With r²SCAN on HSE06 geometries, we obtain for Mn on the Ga site complexed with the F interstitial in gallium(III) nitride (charge -1, spin 2, about Cs symmetry, nucleus: Mn with 1 F at 1.82 Å and 4 N at 1.95 to 2.08 Å, part of the defect and with the most spin) (remark: not checked against measurements) a CQ(⁵⁵Mn) of 18.2 MHz.